the reaction (CH3)2NNH2* → CH3N(CH2)NH2* + H* on Mo(110) precovered with 1.1 PhMe per nm², 1.75 nm² cell
functional: harmonic transition-state theory on r2SCAN+rVV10//rev-vdW-DF2
remark: the same calculation in rev-vdW-DF2 missed its lab check on clean surfaces' barriers; may be too fast, as any rise to the separated fragments isn't counted
log10 kf(200 °C) in s⁻¹: 9.0
log10 kf(300 °C) in s⁻¹: 9.7
log10 kf(400 °C) in s⁻¹: 10.1

reaction Mo((CH3)3CN)2(N(CH3)2)2* → Mo((CH3)3CN)2(CH3NCH2)(N(CH3)2)* + H* on Si-terminated tetragonal MoSi2(112) precovered with 1.8 (CH3)3CN per nm², 1.65 nm² cell
functional: harmonic transition-state theory on r2SCAN+rVV10//rev-vdW-DF2
remark: the same calculation in rev-vdW-DF2 missed its lab check on clean surfaces' barriers; the surface itself rearranges; the barrier may be far too high, as the path may not begin at the reactant's lowest pose; only an estimate, as no saddle converged; may be too fast, as any rise to the separated fragments isn't counted
log10 kf(200 °C) in s⁻¹: 5.0
log10 kf(300 °C) in s⁻¹: 6.4
log10 kf(400 °C) in s⁻¹: 7.5

reaction Cu(P(CH3)3)(Cp)* → Cu(Cp)* + P(CH3)3* on Al-terminated θ-CuAl2(001) precovered with 21.9 Cu per nm², 1.83 nm² cell
functional: harmonic transition-state theory on optB88-vdW//rev-vdW-DF2
remark: the same calculation in rev-vdW-DF2 missed its lab check on clean surfaces' barriers; an adsorbate's ring lies on the surface, and has nearly left its metal; it may split as it lands; the layer has a lower arrangement that the search missed; the layer is metastable; may be too fast, as any rise to the separated fragments isn't counted
log10 kf(200 °C) in s⁻¹: 10.1
log10 kf(300 °C) in s⁻¹: 10.5
log10 kf(400 °C) in s⁻¹: 10.7

the reaction Ta(CH3O)(NH2)* + H* → Ta(NH2)* + CH3OH* on N-terminated ε-TaN(10-11)
functional: harmonic transition-state theory on optB88-vdW//rev-vdW-DF2
remark: the same calculation in rev-vdW-DF2 missed its lab check on barriers; the saddle is only one stage's, and another may be higher; DFT didn't follow the whole path
log10 of the forward rate constant in site⁻¹ s⁻¹ at 200 °C and unit coverages: -19.9
log10 of the forward rate constant in site⁻¹ s⁻¹ at 300 °C and unit coverages: -14.1
log10 of the forward rate constant in site⁻¹ s⁻¹ at 400 °C and unit coverages: -10.1
log10 of the reverse rate constant in s⁻¹ at 300 °C, per site at unit coverages: 4.7

the reaction N2O* → NO* + N* on Ir(111) precovered with 3.1 acac per nm², 1.61 nm² cell, acac: acetylacetonate
functional: harmonic transition-state theory on rev-vdW-DF2
remark: this method missed its lab check on clean surfaces' barriers; an adsorbed state may be short-lived; the layer has a lower arrangement that the search missed; the barrier may be far too high, as the path may not begin at the reactant's lowest pose; the search may have missed a lower arrangement of the layer
log10 kf(200 °C) in s⁻¹: 2.7
log10 kf(300 °C) in s⁻¹: 4.5
log10 kf(400 °C) in s⁻¹: 5.8

elementary step AlF* → Al* + F* on the Al-terminated (100) surface of NiAl
functional: harmonic transition-state theory on RPBE//rev-vdW-DF2
log10 kf(200 °C) in s⁻¹: 4.1
log10 kf(300 °C) in s⁻¹: 5.5
log10 kf(400 °C) in s⁻¹: 6.6
log10 of the reverse rate constant in s⁻¹ at 300 °C, per site at unit coverages: 4.6
log10 of the fraction of gas-phase collisions with the surface that lead to reaction at 300 °C: 0.0

Rh(hfac)(CO)₂* → Rh(CF₃C(O)CC(CF₃)O)(CO)₂* + H* step on a rhodium(211) surface precovered with 5.6 CH₃ per nm², 1.78 nm² cell, hfac: hexafluoroacetylacetonate
functional: harmonic transition-state theory on r2SCAN+rVV10//rev-vdW-DF2
remark: the same calculation in rev-vdW-DF2 missed its lab check on clean surfaces' barriers; the slab's lower magnetic state isn't used; may be too fast, as any rise to the separated fragments isn't counted
log10 kf(200 °C) in s⁻¹: 4.2
log10 kf(300 °C) in s⁻¹: 5.6
log10 kf(400 °C) in s⁻¹: 6.6
log10 of the reactive sticking probability at 300 °C, assuming no blocking by the layer: 0.0

O loss from CH₃C(O)₂CHC(CH₃)O* to give acac* + O* on Pt(111), acac: acetylacetonate
functional: harmonic transition-state theory on rev-vdW-DF2
remark: this method missed its lab check on barriers
log10 kf(200 °C) in s⁻¹: 6.1
log10 kf(300 °C) in s⁻¹: 7.4
log10 kf(400 °C) in s⁻¹: 8.3
log10 of the reverse rate constant in s⁻¹ at 300 °C, per site at unit coverages: 4.8

CoH(PF₃)₄* → CoH(PF₃)₃* + PF₃* on H-precovered, Si-terminated CoSi₂(111) (8.1 H/nm²), 1.49 nm² cell
functional: harmonic transition-state theory on rev-vdW-DF2
remark: this method missed its lab check on clean surfaces' barriers; the layer has a lower arrangement that the search missed; only an estimate, as no saddle converged; may be too fast, as any rise to the separated fragments isn't counted
log10 kf(200 °C) in s⁻¹: -4.5
log10 kf(300 °C) in s⁻¹: -1.6
log10 kf(400 °C) in s⁻¹: 0.5
log10 of the reactive sticking probability at 300 °C, assuming no blocking by the layer: -13.1

reaction Al(N(CH3)2)2* → Al(N(CH3)2)* + N(CH3)2* on Al-terminated D023-ZrAl3(110)
functional: harmonic transition-state theory on r2SCAN+rVV10//rev-vdW-DF2
remark: the same calculation in rev-vdW-DF2 missed its lab check on barriers
log10 kf(200 °C) in s⁻¹: 3.3
log10 kf(300 °C) in s⁻¹: 5.1
log10 kf(400 °C) in s⁻¹: 6.4
log10 of the reverse rate constant in s⁻¹ at 300 °C, per site at unit coverages: 5.2

bond-breaking step CH₃CH₂OH* → CH₂CH₂OH* + hydrogen adatom on ruthenium (0001) with a preadsorbed CO density of 9.8 nm⁻², 1.02 nm² cell
functional: harmonic transition-state theory on r2SCAN+rVV10//rev-vdW-DF2
remark: the same calculation in rev-vdW-DF2 missed its lab check on clean surfaces' barriers
log10 kf(200 °C) in s⁻¹: 3.1
log10 kf(300 °C) in s⁻¹: 4.7
log10 kf(400 °C) in s⁻¹: 5.8
log10 of the reverse rate constant in s⁻¹ at 300 °C, per site at unit coverages: 3.5

the reaction Al(CH3)(Cp)* → Al(Cp)* + CH3* on Al/Ru-terminated RuAl(110)
functional: harmonic transition-state theory on optB88-vdW//rev-vdW-DF2
remark: the same calculation in rev-vdW-DF2 missed its lab check on barriers; an adsorbate's ring lies on the surface, and has nearly left its metal
log10 kf(200 °C) in s⁻¹: 6.2
log10 kf(300 °C) in s⁻¹: 7.2
log10 kf(400 °C) in s⁻¹: 7.8
log10 of the reverse rate constant in s⁻¹ at 300 °C, per site at unit coverages: 11.4

reaction HfCpCl3* → HfCpCl2* + Cl* on Si-terminated HfSi(210) (axes b < c < a)
functional: harmonic transition-state theory on optB88-vdW//rev-vdW-DF2
remark: the same calculation in rev-vdW-DF2 missed its lab check on barriers
log10 kf(200 °C) in s⁻¹: 8.5
log10 kf(300 °C) in s⁻¹: 9.2
log10 kf(400 °C) in s⁻¹: 9.7
log10 of the reverse rate constant in s⁻¹ at 300 °C, per site at unit coverages: 5.2
log10 of the fraction of gas-phase collisions with the surface that lead to reaction at 300 °C: 0.0

reaction Hf(CH3O)(MeCp)2(CH3)* + H* → Hf(CH3O)(MeCp)2* + CH4* on Hf/N-terminated HfN(100)
functional: harmonic transition-state theory on RPBE//rev-vdW-DF2
remark: the barrier may be far too high, as the path may not begin at the reactant's lowest pose
log10 of the forward rate constant in site⁻¹ s⁻¹ at 200 °C and unit coverages: -16.3
log10 of the forward rate constant in site⁻¹ s⁻¹ at 300 °C and unit coverages: -11.4
log10 of the forward rate constant in site⁻¹ s⁻¹ at 400 °C and unit coverages: -8.0
log10 of the reverse rate constant in s⁻¹ at 300 °C, per site at unit coverages: -10.5

the reaction Mo(NH3)Br3* → MoBr3* + NH3* on Mo/N-terminated β-Mo2N(001)
functional: harmonic transition-state theory on RPBE//rev-vdW-DF2
remark: the barrier may be far too high, as the path may not begin at the reactant's lowest pose; a reactant or product has no intact minimum; further bonds break past the saddle
log10 kf(200 °C) in s⁻¹: 7.1
log10 kf(300 °C) in s⁻¹: 8.1
log10 kf(400 °C) in s⁻¹: 8.8

the reaction SiCl4* → SiCl3* + Cl* on Si-terminated Mo3Si(110) precovered with 3.7 N(CH3)2 per nm², 1.35 nm² cell
functional: harmonic transition-state theory on RPBE//rev-vdW-DF2
remark: the search may have missed a lower arrangement of the layer; DFT didn't follow the whole path; may be too fast, as any rise to the separated fragments isn't counted; the reactant is unbound in this method, so this means little
log10 kf(200 °C) in s⁻¹: -15.8
log10 kf(300 °C) in s⁻¹: -11.1
log10 kf(400 °C) in s⁻¹: -7.7